First-principles data

LAK on r²SCAN geometries predicts that an In atom (with a share of the trapped electrons; neighbours O at 2.10, 2.11, 2.23 and 2.36 Å; nearest metal In at 2.70 Å; 1.76 Å from the defect) at an O vacancy (charge 0; the missing O was bonded to 2 In and 1 Zn; nearest metals In at 1.8 Å, In at 1.8 Å, Zn at 2.9 Å, Zn at 3.4 Å and Ga at 3.6 Å) in amorphous InGaZnO4 (remark: such values missed their lab check, which had only other elements; a learned potential made the glass) has a quadrupole coupling constant C_Q of ¹¹⁵In of -327 MHz and an asymmetry parameter of the nuclear quadrupole interaction of 0.79.